BEEF-vdW, on RPBE's structures gives the (001) surface of Nb2SiP2 (space group Pmmn) (slab: large) an adsorption energy of H by BEEF-vdW of -0.39 eV.
BEEF-vdW, on RPBE's structures gives a (110)-oriented MgPd2Ga surface (space group Fm-3m) an adsorption energy of H by BEEF-vdW of -0.13 eV, an adsorption energy of CO by BEEF-vdW of -0.60 eV and an adsorption energy of H less that of CO by BEEF-vdW of 0.46 eV.
BEEF-vdW, on RPBE's structures predicts that the (111) surface of BiCu3Te4 (space group P-43m) (slab: large) has an adsorption energy of H by BEEF-vdW of 0.15 eV, an adsorption energy of CO by BEEF-vdW of -0.51 eV and an adsorption energy of H less that of CO by BEEF-vdW of 0.66 eV.
BEEF-vdW, on RPBE's structures predicts that the (100) facet of osbornite (TiN) (slab: large) has an adsorption energy of H by BEEF-vdW of 0.37 eV.
BEEF-vdW, on RPBE's structures predicts that a (01-12)-oriented TiTa2C3 surface (space group P-3m1) (slab: large) has an adsorption energy of H by BEEF-vdW of 0.19 eV, an adsorption energy of N by BEEF-vdW of 0.21 eV and an adsorption energy of H less that of N by BEEF-vdW of -0.02 eV.